Within LAK on r2SCAN geometries, an O atom (bonded to 3 Ga and 1 Zn; 3.09 Å from the defect) at interstitial H (charge +1; as a hydroxyl; nearest metals Ga at 2.3 Å, Zn at 2.4 Å, Zn at 2.5 Å, Ga at 2.6 Å and Zn at 3.2 Å) in a-InGaZnO₄ obtained at a quenching rate of 3 K ps⁻¹ (remark: such values missed their lab check; a learned potential made the glass) is found to have an oxygen-17 quadrupolar coupling C_Q of -3.03 MHz.